ZrYTe<sub>3</sub> (C2/m, no. 12) by r2SCAN+rVV10 => real part ε<sub>1</sub> of the complex permittivity for 633 nm light 9.7, optical dielectric constant (imaginary part, 633 nm) 9.5
Ga<sub>3</sub>CuY (I4mm, no. 107) by r²SCAN => real part ε<sub>1</sub> of the complex permittivity for 633 nm light 6.6, optical dielectric constant (imaginary part, 633 nm) 36
Sc6Sn2O (Fm-3m) by r²SCAN => real part ε<sub>1</sub> of the complex permittivity for 633 nm light 5.6, optical dielectric constant (imaginary part, 633 nm) 11
Ni<sub>2</sub>TiHf (P2<sub>1</sub>/m, no. 11) by r²SCAN => real part ε<sub>1</sub> of the complex permittivity for 633 nm light 1.1, optical dielectric constant (imaginary part, 633 nm) 21